crystal  symmetry  system  functional  remark  result
clean Si(001)-2×1  -  reaction GeH3SiH3(g) → GeH2SiH3* + H* (dissociative adsorption) at neighbouring atoms of two dimers in one row (bare Si and bare Si), 2.36 nm² cell  rev-vdW-DF2//r2SCAN+rVV10  not checked against measurements  reactant adsorption energy (negative if bound) -0.71 eV; reaction energy ΔEr with respect to the isolated reactants -2.15 eV; reaction energy from the separated reactants to the product, at the best site found -2.19 eV
Si-O bond cleavage in Si((CH2)3NH2)(OH)2-OSiH3 by H3PO4 in aqueous solution (low-k film or silane monolayer cluster model)  -  3 further explicit waters, etchant at 1 mol/L, associative path  PBE0-D3(BJ)/SMD//B3LYP-D4  this method missed its lab check; the change with temperature is unreliable  lg(k/s⁻¹) per bond from Eyring theory at 80 °C and c(etchant) = 1 mol/L 4.2; lg(k/s⁻¹) per bond from Eyring theory at 160 °C and c(etchant) = 1 mol/L 5.6
bare GaAs(110)  -  reaction MeOH → OMe* + H* (dissociative adsorption), 1.35 nm² cell  RPBE//r2SCAN+rVV10  r2SCAN+rVV10 missed its lab check on barriers  ΔE‡ (from the adsorbed state) 1.38 eV; ΔE‡ measured from the infinitely separated reactants 1.07 eV; reverse activation energy 0.51 eV
bare, unpassivated (001) surface of the monoclinic polymorph of HfO2  -  surface Hf atom (bonded to 5 O, and to O and C of the adsorbate; 0.8 Å below the adsorbate-free surface's top heavy atom) beside intact adsorbed CO2, coverage 0.95 per nm²  r2SCAN ΔSCF on r2SCAN+rVV10 geometries  its lab check passed, but had no case like this; the surface is metastable, as it has a lower form; less sure for a transition metal in a compound  ΔEB(Hf 4f7/2) relative to the substrate line 0.35 eV; ΔBE_initial(Hf 4f7/2) vs. substrate peak 0.11 eV; final-state relaxation term in BE(Hf 4f7/2) − BE(substrate Hf 4f7/2) 0.24 eV
initially bare Ge(100), with buckled dimers (p(2×2)), then modified (added HCl: 3.1 per nm²)  -  recoil ejection of Cl from the surface, kick along the outward normal to the Cl atom, which has 1 Cl-Ge bond to the surface and is outermost, 1.28 nm² cell at 0 K  r2SCAN molecular dynamics  not checked against measurements  estimated kinetic energy remaining in the outward motion of Cl once free of the surface, given a recoil of 4.051 eV 0.11 eV; estimated kinetic energy remaining in the outward motion of Cl once free of the surface, given a recoil of 5.381 eV 1.56 eV
O adsorbate on a stepped Ir(211) slab  -  1.4 O atoms/nm², most stable site  RPBE on rescaled rev-vdW-DF2 geometries  the same calculation in rev-vdW-DF2 missed its lab check on pure metals  ΔE_ads for H2O(g) + * → O* + H2(g) (negative if exothermic) 0.06 eV
cadmium telluride  No. 216  in uniaxial strain normal to (100), lateral lattice held  HSE06 on r2SCAN geometries  not checked against measurements; in r2SCAN an instability sets in before the peak  estimated ideal uniaxial strength with fixed lateral dimensions (stress at the r2SCAN peak strain) 12.0 GPa
a bilayer of MoSSe (Se-Mo-S from the bottom) on MoSSe (S-Mo-Se from the bottom) in AbA BcB stacking  -  at -4% biaxial strain, sites lettered from the bottom, anions in capitals  HSE06 on r2SCAN+rVV10 geometries  not checked against measurements  VB1–VB2 splitting at K 27 meV; change in average atomic-site electrostatic potential from the bottom layer to the top layer -19.4 mV
the reaction SiH2Cl2* → SiHCl2* + H* on Si-terminated MnP-type RhSi(011) (axes b < a < c) precovered with 4.4 PF3 per nm²  -  1.58 nm² cell  rev-vdW-DF2  this method missed its lab check on clean surfaces' barriers  activation energy from the adsorbed reactant 0.45 eV; reverse reaction barrier with respect to separately adsorbed products 0.58 eV; saddle-point energy with respect to the gaseous reactant 0.14 eV
decomposition of surface-bound SiH3N(CH3)2 to surface-bound SiH2N(CH3)2 and H on Si-terminated IrSi(011) (b < a < c) bearing an Ir precoverage of 19.1 per nm²  -  1.57 nm² cell  optB88-vdW//rev-vdW-DF2  the same calculation in rev-vdW-DF2 missed its lab check on clean surfaces' barriers; it may split as it lands; the saddle is mainly another motion than the bond's breaking  activation energy from the adsorbed reactant 0.11 eV
the gas-phase dissociation Sc(NMe2)3 → Sc(NMe2)2 + NMe2  -  -  r2SCAN-D4//ωB97X-D3(BJ)  not checked against measurements  BDE at 0 K 3.50 eV
clean GaN:Sc (10-10) (one Sc on the closest like outermost-layer site not bonded to the site of interest)  -  reaction Ga(CH3)3(g) → Ga(CH3)2* + CH3* (dissociative adsorption; Ga(CH3)2 goes to the N atom and CH3 to the Ga atom) at two bonded surface atoms (bare Ga and bare N), 1.32 nm² cell  rev-vdW-DF2//r2SCAN+rVV10  r2SCAN+rVV10 missed its lab check on barriers  ΔE‡ (from the adsorbed state) 0.07 eV; ΔE‡ measured from the infinitely separated reactants -1.63 eV; reverse activation energy 0.64 eV
amorphous Ga-Zn oxide (Ga:Zn = 1:5)  -  Zn atom (bonded to 3 O; to 4 O without the defect; 3.06 Å from the defect) at an O vacancy holding two H (charge 0; as two H on metals; the missing O was bonded to 2 Ga and 1 Zn; nearest metals Ga at 1.8 Å, Zn at 2.0 Å, Ga at 2.8 Å, Zn at 3.2 Å and Zn at 3.3 Å)  DFT-r2SCAN  such values missed their lab check; a learned potential made the glass; includes a lasting rearrangement of the glass  ⁶⁷Zn NMR quadrupolar coupling parameter C_Q 50.1 MHz; electric field gradient asymmetry parameter 0.56
amorphous In-Zn oxide (In:Zn = 1:5)  -  O atom (bonded to 1 In and 3 Zn; 3.06 Å from the defect) at an O vacancy (charge 0; the missing O was bonded to 1 In and 3 Zn; nearest metals Zn at 1.7 Å, Zn at 1.9 Å, Zn at 2.0 Å, In at 2.6 Å and Zn at 3.1 Å)  DFT-r2SCAN  such values missed their lab check; a learned potential made the glass; it may ionize in a larger cell  ¹⁷O quadrupolar coupling constant C_Q 1.76 MHz; electric field gradient asymmetry parameter 0.78
gaseous S(OEt)2  -  name: diethoxosulfur  CCSD(T)//ωB97X-D3(BJ)  not checked against measurements; spin-contaminated  VDE of the anion 2.42 eV
Q³ α-cristobalite SiO2(101) surface (4.9 SiOH nm⁻²)  -  band of the bend of CH bonded to two C and O (mixed with the umbrella of CH3 bonded to C; 6 modes per cell) at the reacting site after the step O-H* + Hf(OiPr)4 → O-Hf(OiPr)3* + iPrOH, 1.6 nm² cell  r2SCAN+rVV10  the product may have lower forms  weight of the assigned motion in the band 69 %
initially bare Cu(110), then modified (added Cl: 11.2 per nm²)  -  recoil ejection of Cu from the surface, kick along the outward normal to the Cu atom, which has 3 Cu-Cu and 3 Cu-Cl bonds to the surface and lies 0.84 Å below the highest atom, 0.72 nm² cell at 0 K  r2SCAN+rVV10 on r2SCAN geometries  the same calculation in r2SCAN missed its lab check on differences between elements' cohesive energies  unrelaxed binding energy of Cu (cost of removal as a neutral atom, all atoms fixed) 5.36 eV
reaction TiI4(g) + 6 SiH4(g) → TiSi2(s) + 4 SiH3I(g) + 6 H2(g)  -  -  ωB97M(2) with measured sublimation enthalpies and rev-vdW-DF2's formation energy of the solid  the same calculation in ωB97M-V missed its lab check  reaction enthalpy ΔH at T = 298 K -0.48 eV
hexagonal gallium(III) nitride  -  Ga-site Mg paired with Ga-site Li, net spin 1 μB at charge 0 and 2 μB at charge -1, in a metastable form at charge -1  DD-r2SCAN  such barriers missed their lab check, and real ones can be far lower  classical barrier for electron capture at charge state 0 (configuration-coordinate diagram) 0.03 eV; Marcus barrier for electron capture in charge state 0 0.02 eV; non-radiative hole-capture barrier by Marcus theory, starting from charge state -1 0.79 eV
amorphous mixed oxide of indium, gallium and zinc in the atomic proportions 4:1:1  -  O atom (bonded to 2 In, 1 Ga and 1 Zn at 1.84 to 2.19 Å), defect-free, quenched sample 5  r2SCAN with semicore states  such values missed their lab check; a learned potential made the glass; the sign means little, as η is near 1  ¹⁷O quadrupolar coupling constant C_Q -2.47 MHz
oxidative addition of CH3OH to Rh(C2H4)2(acac) in the gas phase, giving RhH(C2H4)2(CH3O)(acac)  -  acac: acetylacetonate  PBE0-D3(BJ)//ωB97X-D3(BJ)  the same calculation in ωB97M-V missed its lab check on transition metals' reaction enthalpies  ΔH of reaction at 298 K 100.0 kJ mol⁻¹
beta-Ga2O3  C2/m  Hg on Ga's site, charge 0, spin 1/2, on the Ga site with 6 O at a mean 2.00 Å, about C1 symmetry, nucleus: Ga with 4 O at 1.83 to 1.85 Å, 3.32 Å from the atom with the most spin  r2SCAN on HSE06 geometries  -  CQ(⁶⁹Ga) 13.8 MHz; spin density integrated over the atom's Voronoi cell 0.000 electrons
carbon interstitial close to the SiO2/Si3N4 interface  -  1.3 Å into the amorphous SiO2 from interface 2, bonded to 1 N + 1 O + 1 Si at charge +2, bonded to 1 O + 2 Si at charge -2  HISS  one site in one model; the defect moves or rebonds away from this site; its depth differs with its charge; the same calculation in HSE06 missed its lab check  effective correlation energy U_eff at charge state +1 -0.98 eV; effective correlation energy U_eff at charge state 0 3.26 eV
bare (110)-oriented tungsten surface  -  C atom (bonded to H and 2 C, and to 2 W of the surface) of intact adsorbed RuCp2, coverage 0.88 per nm²  r2SCAN on r2SCAN+rVV10 geometries  partly dissociated, with a bond stretched by over 18%  Bader effective charge of carbon in the ground state -0.40 e; QTAIM charge of C in the presence of the core hole, including the hole's charge -1.16 e; increase in the adsorbate's Bader electron population with the core hole (an overestimate of the charge transfer) 0.85
monoclinic HfO2(001) on amorphous SiO2  -  interstitial H (charge -1; 3.1 Å into the amorphous SiO2 from the interface; nearest its centre are H at 0.0 Å, Si at 1.5 Å and O at 2.5 Å) in a stack  PBEsol on HSE06 geometries  atoms' shifts narrowly missed their lab check; one small model of the interface  defect-induced Si 2p core-level binding-energy shift without final-state effects, for an individual atom 1.5 Å from the defect centre -0.44 eV; initial-state O 1s core-electron binding energy shift (ΔCEBE) induced by the defect on one atom lying 2.5 Å from its centre, the 3rd of 3 classes at that radius from highest to lowest value -0.46 eV; defect-caused initial-state shift of the O 1s binding energy averaged over the 2 atoms 2.5 Å from the defect's center that form the 2nd highest-valued of 3 sorts there -0.26 eV; initial-state O 1s core-level shift (CLS) in binding energy due to the defect for a single atom at 2.5 Å from its centre (highest in value of 3 inequivalent sites there) 0.40 eV; initial-state ΔBE(O 1s) due to the defect (avg. of 2 atoms, 2.6 Å from defect center) -0.18 eV; defect-induced initial-state Si 2p binding-energy shift for one atom 2.8 Å from the defect center (lower-valued of 2 site types at that distance) -0.26 eV
amorphous mixed oxide of indium, gallium and zinc in the atomic proportions 3:2:1  -  O atom (bonded to 1 In, 2 Ga and 1 Zn; 2.64 Å from the defect) at interstitial H (charge -1; as H on metal; nearest metals In at 1.8 Å, Ga at 1.9 Å, Ga at 2.3 Å, In at 2.6 Å and Ga at 3.7 Å)  LAK on r2SCAN geometries  such values missed their lab check; a learned potential made the glass; usually not the lowest form at this charge; includes a lasting rearrangement of the glass; the sign means little, as η is near 1  ¹⁷O quadrupolar coupling constant C_Q 3.00 MHz
acid hydrolysis of the Si-C bond of SiF3-CH2F by H3O⁺ in water (cluster model of an as-deposited or plasma-treated low-k film)  -  3 further explicit waters, etchant at 1 mol/L, associative path  LC-ωPBE-D3(BJ)/SMD//B3LYP-D4  this method missed its lab check; the change with temperature is unreliable; probably too high, as the hydronium must stay beside the bond  lg(k/s⁻¹) per bond from Eyring theory at 80 °C and c(etchant) = 1 mol/L -14.0; lg(k/s⁻¹) per bond from Eyring theory at 160 °C and c(etchant) = 1 mol/L -11.0
tantalum metal  No. 229  interstitial He atom, in the lowest form on its migration path  RPBE  the same calculation in PBEsol missed its lab check  lowest principal elastic dipole moment (positive sign: defect expands the lattice) 7.0 eV; second-largest principal component of the elastic dipole tensor (positive if the defect expands the lattice) 7.0 eV; P1 (elastic dipole principal values ordered P1 ≥ P2 ≥ P3, positive for dilatation of the crystal) 8.6 eV
SnF4(001)  -  ligand transfer F* + Ga(CH3)3 → CH3* + GaF(CH3)2, which hands CH3 to a top Sn atom (originally bonded to 6 F), 1.65 nm² cell  RPBE//r2SCAN+rVV10  not checked against measurements  ΔE_rxn (separated reactants → separated products) -1.14 eV; reaction energy before product desorption, relative to the separated reactants -1.34 eV; product desorption energy 0.20 eV
gaseous BMe2(dmp)  -  name: (3-dimethylaminopropyl)dimethylborane  G0W0@ωB97X-D3(BJ)//ωB97X-D3(BJ)  -  ionization energy of occupied level 1, counted from the highest, degenerate levels grouped 9.4 eV; ionization energy of occupied level 2, counted from the highest, degenerate levels grouped 9.7 eV; ionization energy of occupied level 3, counted from the highest, degenerate levels grouped 10.7 eV; ionization energy of occupied level 4, counted from the highest, degenerate levels grouped 11.6 eV; ionization energy of occupied level 5, counted from the highest, degenerate levels grouped 11.8 eV; ionization energy of occupied level 6, counted from the highest, degenerate levels grouped 12.3 eV
Mo(NH2)(PF3)2* dissociation to Mo(NH2)(PF3)* + PF3* on β-Mo2N(001) (Mo/N termination)  -  -  optB88-vdW//rev-vdW-DF2  this method puts whole depositions too far uphill  ΔE of reaction with adsorbates at infinite separation 0.15 eV
hexagonal lanthana  -  O self-interstitial paired with La-site Zr, charge 0, spin 1/2, about Cs symmetry, nucleus: La with 7 O at 2.37 to 2.71 Å, 2.55 Å from the atom with the most spin, mean of 2 alike  PBEsol on HSE06 geometries  this charge is never the stable one  spin density integrated over the atom's Voronoi cell -0.001 electrons